Crystal; Space group; Theory; Result
cubic Nb4Fe2C; Fd-3m; r²SCAN; electronic DOS at the Fermi energy 0.63 per eV per atom
triclinic AgCoF6; P-1; HSE06; calculated minimum direct band gap 2.23 eV
SiSe2; P21/c; r2SCAN+rVV10; bulk modulus K 15 GPa
orthorhombic Y3RhPt2; Cmmm; r²SCAN; "R(450 nm) 38 %; R(550 nm) 47 %; R(633 nm) 54 %; R(650 nm) 56 %"
HgMnPoO6; P312; r²SCAN; formation energy -1.0 eV atom⁻¹
tetragonal Ti2FeAl; P4/mmm; r²SCAN; "Ti 3d projected DOS at the Fermi level (states/eV per Ti atom) 0.82; Fe 3d projected DOS at the Fermi level (states/eV per Fe atom) 0.40; Al 3p projected DOS at the Fermi level (states/eV per Al atom) 0.14"
monoclinic RuSnSb6; C2/m; r2SCAN+rVV10; "plasma frequency ωp 1.75 eV; rms Fermi velocity ⟨v_F²⟩^(1/2) 3.51 ×10⁵ m/s; ρλ 64.0 ×10⁻¹⁶ Ω m²; lowest plasma frequency ωp 1.12 eV; maximum plasma frequency 2.30 eV; best-axis ρλ 40.2 ×10⁻¹⁶ Ω m²"
RbAc2US6; R3; r2SCAN+rVV10; formation energy -2.0 eV atom⁻¹